Sn₃SeS₅ (space group R3, #146) was studied in rVV10, where its mean atomic volume equals 24.2 Å³ per atom.
Within PET-MAD-S 1.6 (machine-learned potential), Zr4CN3 (space group R-3m) (at 6 GPa) (remark: without LO-TO splitting) is found to have a maximum zone-center phonon frequency (no LO-TO splitting) of 582 cm⁻¹.
Within HSE06, Al₂LaZn₃ (space group P6/mmm, #191) is found to have a theoretical band gap of 0.00 eV.
TiTa₄NbC₆ (space group P3m1, #156) was studied in optB86b-vdW, where its enthalpy of formation equals -0.74 eV per atom.
NbHfAl (space group Imma) was studied in HSEsol, where its mean atomic volume equals 18.5 Å³ per atom.
ordered In₀.₅Al₀.₅P₀.₅As₀.₅ (space group P222₁, #17) was studied in r2SCAN, where its enthalpy of formation equals -0.52 eV per atom.
Within r2SCAN+SOC, TiTaGaC (space group P-3m1) (-1.5% biaxial strain in the (0001) plane) is found to have a mean atomic volume of 13.6 Å³ per atom.
Within rSCAN, HfV₂N (space group P4/nmm, #129) (remark: doubtful: it includes the strain energy of another functional's geometry) is found to have an enthalpy of formation of -1.03 eV per atom.
Within HSE06, BaCuNiGa (space group R3m, #160) (using the BaIrNiGa cell parameters) is found to have a theoretical band gap of 0.00 eV.
ordered BaTeSe₀.₅S₁.₅ (space group Fmm2, #42) was studied in PBEsol, where its average DOS within approximately ±0.4 eV of the Fermi level equals 0.181 states/eV per atom and its maximum zone-centre phonon frequency ω_max of the modelled cell equals 238.0 cm⁻¹.
Within PBEsol, Sn₂CGe (space group P6₃mc, #186) ((10-10) plane strained biaxially by -3.6%, remaining dimensions unchanged) (remark: without LO-TO splitting) is found to have a maximum zone-center phonon frequency (no LO-TO splitting) of 583 cm⁻¹.
PdNiSn (space group P4/nmm, #129) was studied in PBEsol, where its mean atomic volume equals 15.6 Å³ per atom.
Within r2SCAN0, SrMg₅Bi₄ (space group P-3m1, #164) is found to have a theoretical band gap of 1.50 eV.
Tl2SCl6 (space group Fm-3m) was studied in LC-ωPBE, where its mean atomic volume equals 26.7 Å³ per atom.
ZrIn2Ga (space group I4/mmm) was studied in WC, where its average DOS within approximately ±0.2 eV of the Fermi level equals 0.303 states/eV per atom and its Fermi velocity averaged over the Fermi surface equals 7.226 10⁵ m/s.
Within HSE06, VMoSi₂ (space group Pmm2, #25) is found to have an average DOS within approximately ±0.2 eV of the Fermi level of 0.421 states/eV per atom and a Fermi velocity averaged over the Fermi surface of 4.771 10⁵ m/s.
In3Al4P3As4 (space group R3m) was studied in PBEsol, where its enthalpy of formation equals -0.34 eV per atom.
Within r2SCAN, GeSn₂ (space group P3m1, #156) (uniaxial strain ε = +4.5% along [0001]) is found to have an average transverse strain of -0.922 %.
SrGa₄S₇ (space group C2/c, #15) was studied in r2SCAN, where its enthalpy of formation equals -1.12 eV per atom.
Ce₂N₂Se (space group P-3m1, #164) was studied in PET-OMat-S (machine-learned potential) (remark: without LO-TO splitting), where its maximum zone-center phonon frequency (no LO-TO splitting) equals 449 cm⁻¹.
ZrPd₂Mg (space group P6₃/mmc, #194) was studied in HSE06, where its enthalpy of formation equals -0.77 eV per atom.
Within WC, AgBiF₄ (space group I4₁/amd, #141) is found to have a CBM effective mass of 1.15 m_0.
Within MS-PBEl, VNiSb (space group F-43m) (at 2.5 GPa) is found to have a mean atomic volume of 16.5 Å³ per atom.
Within PBEsol+DMFT, PtIrNi2Al4 (space group Pmm2) is found to have a largest paramagnetic-state d-shell local moment at long times of 0.040 μ_B, a largest instantaneous d-shell moment m_inst of 0.926 μ_B and an effective mass enhancement of 1.102.